DFT results

(110) diamond cubic Si surface [Fd3̄m], 3.9-Å-thick slab passivated with hydrogen by HSE06@PBE => electron affinity 2.7 eV
Ge₂N₈Si₃Sn [C2], indium on the silicon site (In_Si) (site 1 of 2), 1/6 substitution by mBJ => total spin moment per cell 1 Bohr magnetons, maximum local spin moment 0.498 Bohr magnetons
(101̄0) AsKSn surface [P6₃mc], film 7.1 angstroms in thickness by rev-vdW-DF2 => electron affinity 2.8 eV
alpha-SnO [P4/nmm], sheet, 1 layer by SevenNet-0 (machine-learned potential) (remark: doubtful: it includes the strain energy of another functional's geometry) => ΔHf -1.3 eV per atom
(112̄0) ordered Mg₀.₅Zn₀.₅O surface [R3̄m], film 5.9 angstroms in thickness by DFT (LDA) => electron affinity 4.0 eV
AlB2N3 [I-4m2], (100) surface, 6.8 Å film by PBEsol+D3 => VBM depth below vacuum 5.4 eV
As₂P₂Zn₄Zr [P4/mmm] by PET-MAD-S 1.6 (machine-learned potential) => single-crystal elastic constant C44 35.29 GPa
Hf₂O₈TiV [P2/m], neutral antisite vanadium on the hafnium sublattice, cell size N_atoms = 24 by DFT-PBE => mean radial displacement of the defect's first coordination shell (positive outward) -0.093 Å, largest host-atom relaxation distance 0.200 Å
Mg2CdZnO4 [P4mm], (110) surface, 8.8 Å film by DFT-PBEsol => average nearest-neighbor distance 2.097 Å, vertical distance between the film's topmost and bottommost nuclei 7.081 Å, minimum nearest-neighbour distance 2.024 Å
Pb₄Se₅Sn [I4/mmm] by DFT-PBEsol => a-axis lattice constant 4.292 Å, lattice parameter c 30.39 Å, ρ_calc 7.963 g/cc, average nearest-neighbor distance 3.017 Å, minimum nearest-neighbour distance 2.983 Å
Ba₂O₆PbZr [Fm3̄m], strontium on the barium site (Sr_Ba), 1/8 substitution by PBE0@PBE => calculated maximum gap around the Fermi energy 4.713 eV, calculated energy of the lowest unoccupied state relative to the highest occupied state 4.713 eV
(112̄0) ordered CdSe₀.₅Te₀.₅ surface [P3m1], film 6.8 angstroms in thickness by SevenNet-0 (machine-learned potential) => surface energy γ 0.2 J/m2
GaInSeTe [Cm], 2D sheet, layer count 2 by DFT (LDA) => energy of cleavage 0.2 J/m2
CdHgBr4, sheet by HSE06@PBE => electron affinity 4.6 eV
Ag [R-3m] by SCC-DFTB (tight binding) => electronic DOS in a window of about ±0.2 eV centered on the Fermi energy 0.348 states/eV per atom, avg. Fermi velocity vF 11.07 10⁵ m/s
ordered GaTe₀.₅Se₀.₅ [R3m] by optB88-vdW (remark: doubtful: it includes the strain energy of another functional's geometry) => ΔHf -0.4 eV per atom
ordered Sn₀.₀₆₂₅Ge₀.₁₈₇₅Si₀.₇₅ [Cm] by DFT-PBEsol => a-axis lattice constant 17.07 Å, unit cell dimension b 3.921 Å, lattice parameter c 12.99 Å
(112̄0) MnS₂Zn surface [P3m1], film 7.7 angstroms in thickness by DFT (LDA) (remark: not the ground state) => VBM depth below vacuum 5.0 eV
CsRb [P21/m], (010) surface, 16.8 Å film by DFT-PBEsol => average nearest-neighbor distance 4.939 Å, vertical distance between the film's topmost and bottommost nuclei 12.68 Å, minimum nearest-neighbour distance 4.905 Å
Li₃Sb [Immm] by DFT-PBEsol => Γ-point frequency of the computational cell's topmost phonon branch 402.6 cm^-1
SiGeC2, sheet by hybrid DFT (HSE06) => calculated energy gap 3.1 eV
CoAg [P-6m2], (11-20) surface, 9.2 Å film by optB88-vdW => electronic DOS in a window of about ±0.2 eV centered on the Fermi energy 1.160 states/eV per atom, spin polarisation of the electronic states near the Fermi level -65.65 %, maximum local spin moment 1.704 Bohr magnetons
(112̄0) ordered Ga₀.₅Al₀.₅N surface [P3m1], film 7.9 angstroms in thickness by DFT-PBEsol => VBM depth below vacuum 5.8 eV
ScGaO3 [C2/m], (100) surface, 6.3 Å film by DFT-PBEsol => surface energy γ 0.6 J/m2
Na2ZnS2 [Ibam] by SCAN => calculated energy gap 3.1 eV
ordered Mg₀.₅Hg₀.₅O [C2] by DFT-PBEsol => ρ_calc 7.393 g/cc, average nearest-neighbor distance 2.049 Å, mean Hg–neighbor distance (4 nearest neighbors) 2.252 Å
(010) ordered TaW₀.₅Mo₁.₅ surface [Amm2], film 6.9 angstroms in thickness by DFT-PBE (remark: doubtful) => electronic DOS in a window of about ±0.2 eV centered on the Fermi energy 0.982 states/eV per atom
AlP, 2D sheet by DFT-PBEsol => average nearest-neighbor distance 2.267 Å, z_max − z_min of the atomic positions 0.000 Å, mean Al–neighbor distance (3 nearest neighbors) 2.267 Å
RhGe [Pnma], (001) surface, 9.7 Å film by PET-OMat-S (machine-learned potential) => surface energy γ 1.4 J/m2
(001) O₂Ti-B surface, film 12.7 angstroms in thickness by LAK => electron affinity 4.3 eV; vs experiment: O2Ti (phase not stated): electron affinity = 4 eV
TaNb2MoAl12 [Pmmm], neutral Al vacancy (site 3 of 6), 32-atom cell, from the pure elements by DFT (r2SCAN) => ΔEf 2.0 eV
(001) orthorhombic BaBr₂ surface [Pnma], film 19.7 angstroms in thickness by DFT-PBEsol => calculated direct gap Eg,dir 4.255 eV